clean β-Ga₂O₃(010), ordered monolayer of the amine C6H7N (R-NH2 → RNH2*, R = phenyl), 1.46 molecules/nm², 1 per cell
functional: optB88-vdW on rev-vdW-DF2 geometries
remark: this kind of calculation missed its lab check; such changes were mostly too negative
ΔWF upon coating (vacuum-level offset, band bending not included): -1.60 eV

wurtzite-structure AlN with 8.33% of its cation sites occupied by Y, (0001) film, equibiaxial strain +1%, one SQS realization (Al₄₄Y₄N₄₈), lowest unconstrained path found for polarization switching in 48 f.u.
functional: DFT (PBEsol)
remark: not checked against measurements
energy barrier for polarization reversal: 67.2 meV per formula unit

aqueous-phase scission of the tungsten–oxygen bond in WO₂(OH)-OWO₂OH (a molecular model for WO₃) by H₃PO₄, 4 additional explicit water molecules, 1 M etchant, pathway in which the metal first binds the incoming group
functional: B3LYP-D4/C-PCM
remark: this method missed its lab check; B3LYP-D4 and ωB97M-V disagree, so the saddle may be misplaced; the metal has fewer neighbors than in many solids, so may react far more easily than its film; the metal may hold too few waters; ωB97M-V's barriers on metals are below measured ones; forms with a further bridge, which can be much lower, were left out
free energy difference at 25 °C between the two points that fix the ωB97M-V barrier (upper minus lower): 16.6 kJ/mol

the reaction SiHCl3* → SiHCl2* + Cl* on Si-terminated TaSi2(10-12) precovered with 7.9 CH3O per nm², 1.53 nm² cell
functional: harmonic transition-state theory on rev-vdW-DF2
remark: this method missed its lab check on clean surfaces' barriers; the surface itself rearranges; the layer rearranges into a lower form than its reference; an adsorbed state may be short-lived; the layer has a lower arrangement that the search missed; counts from the reactant's rearranged layer; the top may be too high, as its layer is in a higher form than the reactant's; the search may have missed a lower arrangement of the layer; may include a further rebuilding of the surface; the barrier may be too low, as DFT didn't follow the whole path
log10 kf(200 °C) in s⁻¹: 4.3
log10 kf(300 °C) in s⁻¹: 5.9
log10 kf(400 °C) in s⁻¹: 7.0

fluorinated α-Al2O3(0001), with 15.3 bridging F per nm², recoil ejection of O from the surface, kick 50° from the outward normal at a random open azimuth to the O atom, which has 4 O-Al bonds to the surface and lies 2.07 Å below the highest atom, 1.37 nm² cell at 0 K
functional: r2SCAN+rVV10 on r2SCAN geometries
remark: not checked against measurements
ΔE for removal of neutral O to infinity (all atoms frozen): 10.53 eV

hydroxylated rutile-SnO₂(110) carrying 4.7 terminal OH nm⁻² and 4.7 bridging OH nm⁻², reaction O-H* + SnMe(NMe2)3 → O-SnMe(NMe2)2* + HNMe2 (first ligand exchange), lateral cell area of 1.29 nm²
functional: RPBE//r2SCAN+rVV10
remark: not checked against measurements; sensitive to the slab's thickness
E_ads of the unreacted molecule (negative = bound): 0.32 eV
reaction energy ΔE, separated reactants → separated products: -0.27 eV
energy of the separated products relative to the separated reactants, at the best site found: 0.03 eV
reaction energy ΔE, separated reactants → adsorbed products (before desorption): 0.00 eV
energy required to desorb the gaseous product: -0.27 eV

In-Ga-Zn oxide (amorphous, 2:3:1 metal atomic ratio), Zn atom (bonded to 5 O at 1.95 to 2.42 Å), pristine, quenched model 7
functional: r2SCAN with semicore states
remark: such values missed their lab check; a learned potential made the glass
⁶⁷Zn quadrupole coupling C_Q (eQV_zz/h): -21.0 MHz

elemental silicon, complex of substitutional Au and substitutional Sn, charge 0, spin 1/2, about Cs symmetry, nucleus: Si with 4 Si at 2.35 to 2.37 Å, 2.36 Å from the atom with the most spin, mean of 2 alike
functional: PBEsol on HSE06 geometries
remark: the isotropic part lacks core polarization
Fermi-contact hyperfine coupling a for silicon-29: -11.4 MHz
anisotropic ²⁹Si hyperfine constant b (A∥ = a + 2b): -3.55 MHz

IrAl (Pm-3m), Zn migration by the vacancy mechanism, on Ir's site, paired with a vacancy of Ir
functional: RPBE on r2SCAN geometries
remark: not checked against measurements; an upper bound; activation energies built on it missed their lab check
migration barrier in all three dimensions: 4.29 eV
highest saddle-point energy for solute jumps, relative to the most stable solute–vacancy pair: 0.98 eV

C dangling bond with threefold Si back-bonding near the nitrided SiO₂/4H-SiC interfaces on the polar c-plane faces, 0.9 Å into the 4H-SiC from interface 2, the C face, (000-1), of 4H-SiC against nitrided SiO2, total charge 0, reaction: C-H + H′2 → C-H′ + HH′
functional: RPBE
remark: one path at one site in one model; the same calculation in HSE06 missed its lab check
initial-state energy relative to the isolated neutral passivated site and gas-phase H₂: 1.52 eV
energy of the transition state with respect to a lone neutral passivated site and a free H₂ molecule: 3.85 eV
energy of the final state with respect to the neutral passivated site alone and a free H₂ molecule: 1.52 eV

bare Ge(100)-p(2×2), buckled-dimer reconstruction, reaction ZnEt* → Zn* + Et* (further dissociation; following ZnEt2 → ZnEt* + Et*; the grafted Zn is bonded to one Ge of the surface), lateral cell area of 1.28 nm²
functional: HSE06-D3(BJ)//r2SCAN+rVV10
remark: not checked against measurements
E_rxn: -0.38 eV

Aurivillius-phase strontium bismuth tantalum oxide (Cmc2₁, No. 36), Ru-on-Bi substitution, at the chemical-potential limit giving the lowest formation energy, Δμ(Ru) = 0 eV, Δμ(Bi) = -0.68 eV (elemental references)
functional: r2SCAN with HSE06 band edges
remark: not checked against measurements
midgap formation energy: 1.52 eV

bare (111)-oriented aluminum surface, surface Al atom (bonded to 8 Al, and to F of the adsorbate; 0.1 Å above the adsorbate-free surface's top heavy atom) beside the adsorbed product of the step WF5* → WF4* + F* (earlier: WF6 dissociates at its bond to F), surface coverage 0.91 nm⁻²
functional: r2SCAN ΔSCF on r2SCAN+rVV10 geometries
remark: its lab check passed, but had no case like this; not fully relaxed in its magnetic state; may be in another magnetic state; the product may have lower forms
BE(Al 2p3/2) relative to the Fermi edge with single-line experimental calibration: 73.01 eV
ΔEB(Al 2p3/2) relative to the substrate line: 0.36 eV
initial-state part of BE(Al 2p3/2) − BE(substrate Al 2p3/2): 0.34 eV
final-state relaxation term in BE(Al 2p3/2) − BE(substrate Al 2p3/2): 0.02 eV

reaction Rh(MeCp)(chd)* + O* → Rh(cyclo[C(CH2)CHCHCHCH])(chd)* + OH* on Rh(211) precovered with 7.9 O per nm², 1.78 nm² cell, chd: 1,3-cyclohexadiene
functional: harmonic transition-state theory on rev-vdW-DF2
remark: this method missed its lab check on clean surfaces' barriers; the layer rearranges into a higher form than its reference, and a lower one may exist; an adsorbate's ring lies on the surface, and has nearly left its metal; may be too fast, as any rise to the separated fragments isn't counted
200 °C forward rate constant per site at unit coverages, log10(k/s⁻¹): 5.2
300 °C forward rate constant per site at unit coverages, log10(k/s⁻¹): 6.5
400 °C forward rate constant per site at unit coverages, log10(k/s⁻¹): 7.5

α-cristobalite SiO₂(101) with a single-silanol density of 4.9 nm⁻², band of the O-H stretch of weakly hydrogen-bonded OH bonded to B (one mode per cell) at the reacting site before the step B-O-H* + Hf(NMe2)4 → B-O-Hf(NMe2)3* + HNMe2 (earlier: BCl3 binds at O-H and loses Cl as HCl, then H2O replaces the grafted group's Cl with OH, releasing HCl (twice)), A_cell = 1.6 nm²
functional: rev-vdW-DF2
remark: such values missed their lab check in r2SCAN+rVV10
band position (harmonic approximation): 3599 cm⁻¹

missing O atom near the interface of noncrystalline SiO₂ with the β-Ga₂O₃(-201) surface, 5.1 Å into the amorphous SiO2 from interface 1, total charge 0, reaction: Si-Si + a free H atom → Si• + H-Si, or a bridge of H
functional: r2SCAN meta-GGA
remark: one path at one site in one model; not checked against measurements
energy of the TS with respect to the neutral site alone and an isolated hydrogen atom: 0.04 eV
final-state energy relative to the neutral site and a free H atom: -1.26 eV

Co-for-Al substitution at the Σ5 (210)[001] symmetric tilt grain boundary in NiAl of CsCl type, Γ = 1/0.73 atoms/nm²
functional: r2SCAN meta-GGA
remark: not checked against measurements; the host has moments that may be an artifact
free-surface minus interface segregation energy per solute atom (Rice-Wang, negative = embrittling), with the most stable site on either fracture surface: 0.23 eV
solute-induced change in work of separation, with the solute at its most stable site on either fracture surface: 0.05 J m⁻²
surface binding energy of the solute with respect to a substitutional site in bulk NiAl, most stable site on either fracture surface, negative for binding: -0.07 eV

wolfram (Im-3m, No. 229), randomly distributed substitutional Cu on W sites, 3.0 defects per 100 lattice sites
functional: DFT (PBEsol)
RMS atomic displacement from lattice sites: 0.02 Å
maximum principal strain relative to the perfect crystal at equal volume, in any cell, ±2 percentage points: 0.1 %

monoclinic HfO2 (P21/c), Sc on Hf's site next to interstitial Cu, in its lowest form at each charge
functional: HSE06 hybrid DFT
remark: not checked against measurements
lowest principal value of the elastic dipole tensor for q = +2, EF = E_VBM (positive = expansive): 2.7 eV
elastic dipole P_mid (intermediate eigenvalue, positive for outward expansion of the crystal), charge +2, EF = VBM: 7.6 eV
highest principal component of the elastic dipole tensor, P_max (charge state +2, Fermi level at the valence band maximum, positive for expansion of the host): 12.4 eV

WF₆/a-Ta₂O₅ with 4.7 surface OH groups per nm², coverage 0.79 × 10¹⁴ cm⁻², molecular state
functional: ωB97M-V//r2SCAN+rVV10
remark: not checked against measurements; one small patch, and a learned potential made the glass; the surface is metastable, as it has a lower form
Ead (negative values indicate attraction to the surface): -1.19 eV

SiH₂ adsorbed on the Si-terminated Mo₃Si(110) surface pre-covered by 17.7 F nm⁻², lateral cell area: 1.35 nm²
functional: rev-vdW-DF2
remark: the surface itself rearranges; the layer rearranges into a higher form than its reference, and a lower one may exist; an adsorbed state may be short-lived
d_min(Si–Mo), adsorbate Si to surface Mo: 2.63 Å
shortest silicon-silicon bond from adsorbate to surface: 2.68 Å
longest Si–H bond in the adsorbed species: 1.49 Å

magnesium monoxide, Fe-on-Mg substitution, total spin moment of 4 μB in the 0 charge state and 3 μB in the -1 charge state
functional: r2SCAN + one-dimensional multiphonon theory with HSE06 coupling
remark: from an extrapolated curve; other routes probably dominate; such values missed their lab check badly, and real capture can be far faster
direct non-radiative multiphonon capture cross-section for electrons at 300 K, defect initially in charge state 0: 3.5e-20 cm²

In-Ga-Zn oxide (amorphous, 2:1:1 metal atomic ratio), O atom (bonded to 1 In, 2 Ga and 1 Zn at 1.89 to 2.36 Å), pristine, quenched model 8
functional: r2SCAN with semicore states
remark: such values missed their lab check; a learned potential made the glass
¹⁷O NMR quadrupolar coupling parameter C_Q: -3.49 MHz

a-InGaZnO₄ (6.9 OH/nm²), band of the bend of OH bonded to Ga and In (mixed with the Hf-O stretch of OH bonded to Hf and In; the lower in wavenumber of 2 such; one mode per cell) at the reacting site before the step O-H* + O-HfCl3* → (O)2HfCl2* + HCl (earlier: HfCl4 binds at O-H and loses Cl as HCl), A_cell = 1.2 nm²
functional: DFT (PBEsol)
remark: not checked against measurements; one small patch, and a learned potential made the glass; rough, from few k-points
infrared intensity per cell, sum of the two in-plane polarizations: 44 km/mol